harmonic transition-state theory on r²SCAN+rVV10//rev-vdW-DF2 gives the reaction Ru(acac)2(CO)2* + O* → Ru(CH3C(O)CHC(CH2)O)(acac)(CO)2* + OH* on Ru(0001) (acac: acetylacetonate) (remark: the same calculation in rev-vdW-DF2 missed its lab check on barriers) a log10 of the forward rate constant in s⁻¹ (200 °C, per site at unit coverages) of -0.7, a log10 of the forward rate constant in s⁻¹ (300 °C, per site at unit coverages) of 1.8, a log10 of the forward rate constant in s⁻¹ (400 °C, per site at unit coverages) of 3.5 and a log10 of the backward rate constant in s⁻¹ (300 °C, per site at unit coverages) of -7.5.
transition-state theory on ωB97M(2)//PBE0-D3(BJ) gives the gas-phase reaction SiH3(CH2Ph) → SiH2 + toluene (remark: not checked against measurements) a log10 of the high-pressure rate constant in s⁻¹ (200 °C) of -18.9, a log10 of the high-pressure rate constant in s⁻¹ (300 °C) of -13.2 and a log10 of the high-pressure rate constant in s⁻¹ (400 °C) of -9.2.
r²SCAN + T-matrix and Boltzmann transport gives iron replacing gallium in gallium nitride (q = +1, S = 4/2, n_def = 1×10²⁰ cm⁻³, without phonon–carrier scattering, orientational average) (remark: this method missed its lab check on dopants that give free carriers; the defect's scattering is probably a little low; leaves out scattering by the defect's spin or reorientation; sensitive to a small gap between the defect's levels) a lattice thermal conductivity at 200 K of 191 W/(m K), a lattice thermal conductivity at 400 K of 106 W/(m K) and a lattice thermal conductivity at 600 K of 75.0 W/(m K).
hybrid DFT (HSE06) predicts that vanadium replacing silicon in 3C-silicon carbide (F-43m, #216) (remark: a lower state may be missing; this method missed its lab check on levels) has a zero phonon line (hole capture at charge 0) of 1.20 eV, a relaxation energy (hole capture at charge 0) of 0.34 eV, a mean phonon energy (hole capture at charge 0) of 92 meV, a lower bound on the Huang Rhys factor (hole capture at charge 0) of 3.7, a classical barrier to nonradiative capture (hole capture at charge 0) of 0.55 eV and an emission peak if radiative (hole capture at charge 0) of 0.86 eV.
ωB97X-D3(BJ) gives gaseous GaFCl2⁺ (doublet, cation of: dichlorofluorogallium) a zero-point energy of 0.124 eV.
optB88-vdW//rev-vdW-DF2 gives the reaction 10/3 RhAl(s) + [RhCl(CO)2]2(g) → 4/3 Al2O3(s) + 2/3 AlCl3(s) + 16/3 Rh(s) + 4 C(s) (remark: this method missed its lab check, putting depositions too far uphill) an electronic reaction energy of -12.07 eV, a reaction free energy with each gas at 1 bar (200 °C) of -10.10 eV, a reaction free energy with each gas at 1 bar (300 °C) of -9.71 eV and a reaction free energy with each gas at 1 bar (400 °C) of -9.32 eV.
ωB97M-V//r²SCAN+rVV10 predicts that the etch step (*Si)SiF3 + H2O(g) → *SiH + SiF3(OH)(g) (H2O breaking the last Si-Si back bond) on Si(111) with a full layer of H, one on each top Si atom (simulation cell with a 1.15 nm² cross-section parallel to the surface) (remark: not checked against measurements) has an adsorption energy before reaction (negative if bound) of -0.21 eV, a reaction energy (from the separated reactants to the separated products) of -0.89 eV, a reaction energy (from the separated reactants to the adsorbed products, before desorption) of -1.11 eV and a desorption energy of the gaseous product of 0.22 eV.
HSE06 on r²SCAN+rVV10 geometries predicts that Mg-doped tetragonal (P42/nmc) HfO2 with Mg on 3.12% of cation sites and compensating vacancies on 1.56% of O sites (-3% biaxial strain relative to the polar phase's (001) plane, lowest-energy orientation for this phase, one Hf31MgO63 SQS cell) (remark: not checked against measurements; the tetragonal cell is distorted, and is tetragonal only on average) has a computed band gap (counting any defect levels) of 5.94 eV.
DFT (r2SCAN) predicts that aluminum impurity at the CSL Σ3 (111)[1-10] symmetric tilt boundary in face-centred cubic copper (solute concentration at the boundary of 1 atom/0.66 nm²) (remark: only its sign was checked against measurements) has a Rice-Wang change in the work of separation per solute atom (negative if embrittling) (solute at its most stable site on either fracture surface) of -0.18 eV and a change in the work of separation per area (solute at its most stable site on either fracture surface) of -0.04 J/m².
DFT (r2SCAN) predicts that a Zn atom (bonded to 4 O at 1.86 to 2.37 Å) in low-density a-InGaZnO4 (ρ = 5.24 g/cm³) (non-defective cell, melt-quench realization 6) (remark: such values missed their lab check; a learned potential made the glass) has a quadrupole coupling C_Q of ⁶⁷Zn of 36.5 MHz and a field-gradient asymmetry η of 0.74.
PBEsol ΔSCF on r²SCAN+rVV10 geometries gives an O atom (in C10H18HfNO; bonded to C and Hf; accepting an H bond from O) of the adsorbed product of the step O-Hf(C5H5)(NMe2)2* + iPrOH → O-Hf(C5H5)(NMe2)(OiPr)* + HNMe2 (earlier: HfCp(NMe2)3 binds at O-H and loses NMe2 as HNMe2) on OH-terminated α-cristobalite SiO2(101) bearing 4.9 single Si–OH groups per square nanometer (adsorbed at an areal density of 0.61/nm²) (remark: its lab check passed, but had no case like this; the product may have lower forms) a core-level O 1s binding energy (from the vacuum level of the adsorbate-free surface, calibrated to one measured line) of 537.00 eV and a core-level O 1s binding-energy shift (relative to the substrate's own line) of -0.94 eV.
B2GP-PLYP-D3(BJ)//ωB97X-D3(BJ) gives the gas-phase dissociative electron attachment e⁻ + Ru(MeCp) → Ru + MeCp⁻ (remark: not checked against measurements; an atom's spin-orbit lowering may be too small) a thermochemical threshold energy at 0 K of 1.76 eV.